Q: What does r2SCAN+rVV10 give for the band of the antisymmetric deformation of CH3 bonded to N (mixed with the umbrella of CH3 bonded to N; 12 modes per cell) at the reacting site after the step B-O-H* + Hf(NMe2)4 → B-O-Hf(NMe2)3* + HNMe2 (earlier: BCl3 binds at O-H and loses Cl as HCl, then H2O replaces the grafted group's Cl with OH, releasing HCl (twice)) on alpha-cristobalite SiO₂ (101) surface carrying 4.9 × 10¹⁴ single silanols/cm² (1.6 nm² surface cell) (remark: not checked against measurements; the product may have lower forms)?
A: The absolute IR intensity A per cell (E-field perpendicular to the surface) is 23 km/mol.

Task: estimate the rev-vdW-DF2 result for the band of the C-C stretch of CH3 bonded to C (mixed with the rock of CH3 bonded to C; the higher in wavenumber of 2 such; one mode per cell) at the reacting site after the step Si-H* + Ru(EtCp)(dmpd) → Si-Ru(EtCp)* + Hdmpd (dmpd = 2,4-dimethylpentadienyl) on H/Si(100)-(2×1) at 1 ML coverage (one H on each dimerized Si) (1.2 nm² surface cell) (remark: not checked against measurements; the product may have lower forms).
Answer: absolute IR intensity A per cell (E-field perpendicular to the surface) 0.1 km/mol

Q: What does PBEsol give for the band of the twist of NH2 bonded to Hf and N (mixed with the rock of NH2 bonded to Hf and N; bend of NH bonded to Hf and N; one mode per cell) at the reacting site after the step N-HfCl3* + N2H4 → N-HfCl2(NHNH2)* + HCl (earlier: HfCl4 binds at N-H and loses Cl as HCl) on β-Si₃N₄(0001) with 6.0 NH₂/nm² and 6.0 NH/nm² (1.5 nm² surface cell) (remark: not checked against measurements; the product may have lower forms)?
A: The absolute IR intensity A per cell (E-field perpendicular to the surface) is 4.0 km/mol.

Q: What does PBEsol give for the band of the bend of OH bonded to Ga and In (the lower in wavenumber of 2 such; one mode per cell) at the reacting site after the step O-H* + HfCl4 → O-HfCl3* + HCl on amorphous InGaZnO4 with 6.9 OH per nm² (1.2 nm² cell) (remark: not checked against measurements; one small patch, and a learned potential made the glass; the product may have lower forms)?
A: The absolute IR intensity A per cell (E-field perpendicular to the surface) is 7.6 km/mol.